Calculated properties

Formula	Space group	Case	Functional	Remark	Result
BCl3 adsorbed on hydroxylated MgO(111), with 13.1 bridging OH per nm²	-	coverage 1.09 per nm², intact	HSE06-D3//r²SCAN+rVV10	not checked against measurements; a bond of the surface opens	adsorption energy (negative if bound) -2.16 eV
bare anatase TiO2(101)	-	surface Ti atom (bonded to 5 O, and to F of the adsorbate; 0.4 Å below the adsorbate-free surface's top heavy atom; one of 2 alike) beside reacted XeF2 (split into Xe (with no bond to the surface) and 2 × F (on Ti)), coverage 0.86 per nm²	r²SCAN on r²SCAN+rVV10 geometries	other products may be lower; less sure, as electrons probably drifted into a level that the hole pulls down	Bader charge of Ti (with the core hole, counting its charge) 2.16 e
the reaction Ti(CH3CH(CH3)O)4* → Ti(CH3CH(CH3)O)3(CH3C(CH3)O)* + H* on Si-terminated C54-TiSi2(111) precovered with 17.6 Ti per nm²	-	1.82 nm² cell	RPBE//rev-vdW-DF2	the surface itself rearranges; only an estimate, as no saddle converged	energy of the transition state relative to the gas-phase reactant -1.53 eV; energy of the transition state less that on the clean surface, both relative to the gas -3.48 eV
the aqueous oxidation of the Si-Ge bond of SiH(GeH3)(OH)-GeH3 (a cluster model of SiGe) by ClO⁻	-	3 further explicit waters, etchant at 1 mol/L, one-step oxidation	B3LYP-D4/C-PCM	this method missed its lab check; only the oxidant's O transfer was searched, and its Cl transfer may be much faster; ωB97M-V's barriers for Ge and SiGe are far above those from measured etch rates	Gibbs energy rise at 25 °C (between the two points that set ωB97M-V's barrier) 49.8 kJ/mol
reaction Ni(tmeda)Cl2* → Ni(CH3N(CH2)CH2CH2N(CH3)CH3)Cl2* + H* on Ni/Si-terminated NiSi(111) precovered with 2.6 N(CH3)2 per nm²	-	1.54 nm² cell, tmeda: tetramethylethylenediamine	r²SCAN+rVV10//rev-vdW-DF2	the same calculation in rev-vdW-DF2 missed its lab check on clean surfaces' barriers; the barrier may be too low, as DFT didn't follow the whole path; may be bound too weakly, as this method favours another spin	energy of the transition state relative to the gas-phase reactant 0.63 eV
wurtzite AlN	P63mc	Ga on Al's site next to Zn on Al's site, charge +1, spin 1, about Cs symmetry, nucleus: Zn with 4 N at 1.92 to 2.15 Å, part of the defect, 2.15 Å from the atom with the most spin	DD-PBE0 on HSE06 geometries	-	quadrupole coupling eQVzz/h of ⁶⁷Zn -42.7 MHz; net spin on the atom (in its Voronoi cell) 0.102 electrons
the reaction (CH3)2NNH2* → N(CH3)2* + NH2* on Ru(0001) precovered with 4.9 C2H5 per nm²	-	1.02 nm² cell	optB88-vdW//rev-vdW-DF2	the same calculation in rev-vdW-DF2 missed its lab check on clean surfaces' barriers; the layer has a lower arrangement that the search missed; the barrier may be too high, as the path starts above the reactants' lowest state; the search may have missed a lower arrangement of the layer; any barrier to entering the layer is left out	energy of the transition state relative to the gas-phase reactant -0.40 eV
the reaction Si2H6* + Cl* → SiH3SiH2* + HCl* on Si-terminated NbSi2(10-12) precovered with 9.1 Cl per nm²	-	1.53 nm² cell	RPBE//rev-vdW-DF2	the layer has a lower arrangement that the search missed; the barrier may be too high, as the path starts above the reactants' lowest state; the surface itself rearranges; the layer rearranges into a higher form than its reference, and a lower one may exist; the search may have missed a lower arrangement of the layer; may include a further rebuilding of the surface; it binds differently on the clean surface	energy of the transition state less that on the clean surface, both relative to the gas 2.13 eV
amorphous phase of Si$_4$O$_5$N$_2$	-	reaction Si-O + HCl → Si-Cl + H-O of one molecule with one Si-O bond, at one 1.64 Å bond picked for a low transition state and for a low product, with the attacked Si bonded to 3 O and 1 N, and the leaving O to 2 Si at an angle of 94° to the bond, with the molecule beside it, before it reacts	r²SCAN+rVV10	a learned potential made the glass	distance from the attacked Si to the leaving O 1.64 Å; distance from the attacked Si to the molecule's Cl 3.96 Å; distance from the molecule's Cl to the transferred H 1.30 Å; distance from the leaving O to the transferred H 3.90 Å
oxidation of the Si-Si bond in the silicon cluster model SiH$_2$(SiH$_3$)-SiH$_3$ by aqueous H$_2$O$_2$/HCl	-	3 further explicit waters, etchant at 1 mol/L, its parts already together, one-step oxidation	ωB97M-V/C-PCM//B3LYP-D4	this method missed its lab check; the change with temperature is unreliable	log10 of the Eyring rate per bond in s⁻¹ (80 °C, 1 mol/L of preassociated etchant) -9.2
gaseous W(C2H4)(CO)5	-	name: pentacarbonyl(ethylene)tungsten	binary-encounter-Bethe (BEB) theory on G0W0 levels//ωB97X-D3(BJ)	not checked against measurements	electron-impact ionization rate coefficient (Maxwellian electrons, kT = 2 eV) 1.2e-15 m³/s; electron-impact ionization rate coefficient (Maxwellian electrons, kT = 3 eV) 7.2e-15 m³/s; electron-impact ionization rate coefficient (Maxwellian electrons, kT = 5 eV) 3.8e-14 m³/s; electron-impact ionization rate coefficient (Maxwellian electrons, kT = 10 eV) 1.8e-13 m³/s
interstitially incorporated Pd in amorphous HfO$_2$	-	charge -1, Fermi level at mid-gap, mean over cells' lowest sites	PBEsol on r²SCAN geometries	not checked against measurements; a learned potential made the glass; an electronic state is unsure; the glass settled further in some cells	solution energy (against bulk Pd) 2.97 eV; solution energy (against a free Pd atom) -1.47 eV
the aqueous cleavage of the B-O bond of B(OH)2-OSi(OH)3 (a cluster model of borosilicate glass) by acid hydrolysis with H3O⁺	-	4 further explicit waters, etchant at 1 mol/L, associative path	r²SCAN-D4/SMD//B3LYP-D4	this method missed its lab check; probably too high, as the hydronium must stay beside the bond	Gibbs energy barrier at 25 °C (largest rise from the reactants or any minimum reached first) 56.6 kJ/mol; log10 of the Eyring rate per bond in s⁻¹ (25 °C, 1 mol/L of etchant) 2.9
amorphous In-Ga-Zn oxide (In:Ga:Zn = 1:1:2)	-	In atom (neighbours O at 2.05, 2.11, 2.11, 2.12 and 2.13 Å; nearest metal Zn at 2.94 Å; 5.02 Å from the defect) at an O vacancy with one H 3.4 Å away (charge 0; as H on metal; the missing O was bonded to 2 Ga and 1 Zn; the metals nearest to the vacant site are Ga at 1.3 Å, Ga at 2.0 Å, Zn at 2.6 Å, Zn at 3.1 Å and Zn at 3.4 Å)	LAK on r²SCAN geometries	not checked against measurements; a learned potential made the glass; the isotropic part lacks core polarization; this form is never the stable one in HSE06	isotropic ¹¹⁵In hyperfine coupling 87.0 MHz; principal ¹¹⁵In hyperfine value (smallest in size) 83.0 MHz; principal ¹¹⁵In hyperfine value (middle in size) 83.0 MHz; principal ¹¹⁵In hyperfine value (largest in size) 94.0 MHz
clean bixbyite Y$_2$O$_3$(111)	-	reaction Y* + 3 HCl(g) + 2 THF(g) → Y vacancy holding 3 H + YCl3(THF)2(g) at a top Y atom (originally bonded to 5 O), 1.94 nm² cell	HSE06-D3(BJ)//r²SCAN+rVV10	not checked against measurements	overall reaction energy per atom removed -2.88 eV
amorphous In-Ga oxide (In:Ga = 2:1)	-	In atom (bonded to 7 O; to 6 O without the defect; 2.78 Å from the defect) at interstitial H (charge -1; as a hydroxyl; nearest metals In at 2.6 Å, In at 2.8 Å, In at 2.8 Å, In at 2.8 Å and Ga at 2.8 Å)	r2SCAN meta-GGA	such values missed their lab check, which had only other elements; a learned potential made the glass; metals trap two of the electrons, and in HSE06 such forms are almost never as stable as charge +1; includes a lasting rearrangement of the glass	quadrupole coupling C_Q of ¹¹⁵In 259 MHz; field-gradient asymmetry η 0.60
amorphous indium-gallium oxide (1:5 In:Ga)	-	Ga atom (bonded to 4 O; 2.53 Å from the defect) at interstitial H (charge +1; as a hydroxyl; nearest metals Ga at 2.4 Å, Ga at 2.5 Å, Ga at 2.7 Å, Ga at 2.7 Å and In at 3.5 Å)	HSE06 on r²SCAN geometries	such values missed their lab check; a learned potential made the glass; includes a lasting rearrangement of the glass	quadrupole coupling C_Q of ⁷¹Ga -28.7 MHz
Hf-site Ga near the a-HfO$_2$/a-InGa$_3$Zn$_2$O$_8$ interface	-	1.5 Å into the amorphous HfO2 from interface 2, at a site bonded to 6 O	HSE06 hybrid DFT	one site in one model; a metastable level; includes a wider rearrangement of the stack; this method missed its lab check; includes rebonding	vertical level above valence band of amorphous InGa3Zn2O8 (charge 0 to -1) 2.91 eV; relaxation energy after the vertical transition (charge 0 to -1) 1.66 eV; mass-weighted displacement ΔQ between the charge states (0/-1) 16.2 amu^½ Å
free-standing h-BN monolayer with an Cs adatom	-	-	r²SCAN+rVV10	the electrons may not be bound; the conduction band edge is a weakly bound state; such values missed their lab check	transition level below conduction band (+1/0) 2.14 eV
ZnO	-	zinc-site chromium, charge +1, spin 3/2, about Cs symmetry, nucleus: Cr with 4 O at 1.88 to 1.92 Å, part of the defect and with the most spin	PBEsol on HSE06 geometries	transition-metal guests' couplings missed their lab check; the orbital term is left out, and may be large	isotropic ⁵³Cr hyperfine coupling a 22.1 MHz; axial ⁵³Cr hyperfine coupling b (A∥ = a + 2b) 3.46 MHz
monoclinic HfO$_2$($\bar{1}$11) after fluorination to a coverage of 18.3 F/nm²	-	one impact of a neutral 25 eV Ar atom, incident along the normal, on a line that passes 1.88 Å from F 1.8 Å above the top and 1.18 Å from F 1.2 Å above the top, slab at 0 K	PBEsol on r²SCAN geometries	not checked against measurements; a longer run might end differently; one trajectory, not a mean; too near zero to tell its sign	lasting energy change (of the relaxed slab and whatever left it, at rest, over the untouched slab and the free projectile) 0.05 eV
hydroxylated monoclinic ZrO2(-111), with 4.5 bridging OH per nm²	-	O atom (bonded to C, and to Zr of the surface) of intact adsorbed acetone, coverage 0.75 per nm²	PBEsol ΔSCF on r²SCAN+rVV10 geometries	its lab check passed, but had no case like this; a bond of the surface opens	core-level O 1s binding energy (from the vacuum level of the adsorbate-free surface, calibrated to one measured line) 535.39 eV; core-level O 1s binding-energy shift (relative to the substrate's own line) 0.56 eV
(10$\bar{1}$0) α-quartz SiO$_2$ bearing 7.6 vicinal OH groups per nm²	-	etch step (*O)SiF3 + HF(g) → *OH + SiF4(g) (HF breaking the last Si-O back bond; once the site has reacted with 2 HF), 1.31 nm² cell	transition-state theory on rev-vdW-DF2//r²SCAN+rVV10	r2SCAN+rVV10 missed its lab check on barriers	log10 of the rate of crossing the barrier in s⁻¹ (from the gas at 1 Torr, per free site, 25 °C) -8.8; log10 of the rate of crossing the barrier in s⁻¹ (from the gas at 1 Torr, per free site, 250 °C) -4.2; log10 of the rate of crossing the barrier in s⁻¹ (from the gas at 1 Torr, per free site, 600 °C) -1.7; log10 of the rate constant of crossing the barrier in s⁻¹ (from the adsorbed state, 25 °C) -7.3; log10 of the rate constant of crossing the barrier in s⁻¹ (from the adsorbed state, 250 °C) 1.1; log10 of the rate constant of crossing the barrier in s⁻¹ (from the adsorbed state, 600 °C) 5.6
the aqueous cleavage of the W-N bond of WO2(OH)-NHWO2OH (a cluster model of the oxidised surface of a nitride of W) by F⁻	-	3 further explicit waters, etchant at 1 mol/L, a path on which the metal first binds the new group	ωB97M-V/C-PCM//B3LYP-D4	this method missed its lab check; includes the metal's uptake of water; the metal may hold too few waters; forms with a further bridge, which can be much lower, were left out	Gibbs energy of the reactant complex relative to the separated reactants (25 °C) -93.1 kJ/mol; Gibbs energy of the first transition state relative to the separated reactants (W-F forms and H transfer, 25 °C) -67.9 kJ/mol; Gibbs energy of the intermediate relative to the separated reactants (with the bond whole and a new group other than water on the metal, 25 °C) -141.0 kJ/mol; Gibbs energy of the second transition state relative to the separated reactants (W-N breaks, 25 °C) -88.3 kJ/mol; Gibbs energy of the product complex relative to the separated reactants (25 °C) -159.5 kJ/mol
Ni(CH2CHCH2)Cp adsorbed on Al/Ni-terminated NiAl(110) precovered with 3.0 (Cp) per nm²	-	1.64 nm² cell	rev-vdW-DF2	-	net Bader charge on the adsorbate 0.00 e; work function change on adsorption -0.07 eV; highest harmonic wavenumber of the adsorbate 3156 cm-1
β-Ga2O3	C2/m	Zr on Ga's site next to a vacancy of Ga, on the Ga site with 4 O neighbours at a mean 1.84 Å and the Ga site with 4 O neighbours at a mean 1.84 Å, net spin 2 μB at charge +2 and 1 μB at charge +1	HSE06 hybrid DFT	the same atoms are lower as another defect; one charge is never the lowest (negative U); the pair isn't bound at some charges; one vibration describes it poorly; such values missed their lab check	Huang Rhys factor (charge +2, from the geometry of charge +1) 61; effective phonon energy (charge +2, along the +2/+1 configuration coordinate) 20 meV; Huang Rhys factor (charge +1, from the geometry of charge +2) 80; effective phonon energy (charge +1, along the +2/+1 configuration coordinate) 30 meV
Mo-substitutional As in freestanding ML 2H-MoS$_2$	-	-	rev-vdW-DF2	a lower bound, as the guest's own compounds aren't counted; not checked against measurements	formation energy when neutral (Mo-rich, with As from solid As) 5.53 eV; formation energy when neutral (S-rich, with As from solid As) 2.86 eV
Al(CH$_3$)Cl$_2$* → Al(CH$_3$)Cl* + Cl* on Al/Cu-terminated η2-CuAl(001) (axes b < c < a)	-	-	optB88-vdW//rev-vdW-DF2	this method puts whole depositions too far uphill	reaction energy (each species adsorbed separately) 0.18 eV
PtAl2	Fm-3m	fluorite-type structure, in tension along [211], other stresses relaxed	r2SCAN meta-GGA	-	stiffness of the softest long-wavelength acoustic wave (at 5% tensile strain) 20.5 GPa; stiffness of the softest long-wavelength acoustic wave (at 6.2% tensile strain) 12.1 GPa
fluorite CaF$_2$	-	sulfur interstitial defect, in the lowest form on its migration path	r2SCAN meta-GGA	a rival form or path lies close; not checked against measurements	lowest principal value of the elastic dipole (positive if it expands the crystal) (charge +2, Fermi level at the valence band top) 15.8 eV; middle principal value of the elastic dipole (positive if it expands the crystal) (charge +2, Fermi level at the valence band top) 15.8 eV; highest principal value of the elastic dipole (positive if it expands the crystal) (charge +2, Fermi level at the valence band top) 16.6 eV
GaN	-	complex formed by gallium-site indium and gallium-site zinc, net spin 1 μB at charge 0 and 0 μB at charge -1	HSE06 hybrid DFT	from an extrapolated curve; such values missed their lab check	relaxation energy (charge 0, from the geometry of charge -1) 0.29 eV; Huang Rhys factor (charge 0, from the geometry of charge -1) 6.7
3-atom Mg cluster on hydroxylated α-Al$_2$O$_3$(0001), with 15.3 bridging OH per nm²	-	unreacted with the surface	r²SCAN+rVV10	this method missed its lab check; may include a change of the surface itself; the flat form isn't level	energy of the heaped or upright form less the flat-lying form -0.64 eV